Computed values

- fluorinated monoclinic HfO2(-111) with 18.3 F per nm², after 2.3 exchanges per nm² of O for 2 F, one impact of a neutral 25 eV Ar atom, target at 0 K, bombarded at normal incidence, line of incidence 1.32 Å from F (1.0 Å above the surface) and 0.56 Å from Hf (0.5 Å deep), depth zero at the highest host atom, negative on the vacuum side: r2SCAN molecular dynamics (remark: the total energy wasn't well conserved; one trajectory, not a mean) projectile kinetic energy at 1.2 fs 25.02 eV, projectile kinetic energy at 7.1 fs 24.90 eV, projectile kinetic energy at 13 fs 23.84 eV, projectile kinetic energy at 19 fs 20.03 eV, projectile kinetic energy at 26.9 fs 13.53 eV, projectile kinetic energy at 32.9 fs 6.57 eV